Computed values

We ran DD-PBE0 on HSE06 geometries on the titanium-silicon pair (TiHf–SiHf) in tetragonal HfSiO4 (hafnium silicate) [I41/amd, no. 141] (charge -1, spin 1/2, about Cs symmetry, nucleus: Ti with 7 O at 1.97 to 2.21 Å, part of the defect and with the most spin) (remark: transition-metal guests' couplings missed their lab check; the orbital term is left out, and may be large) and found that its dipolar hyperfine constant T for ⁴⁷Ti (A∥ = a_iso + 2T) is 16.7 MHz.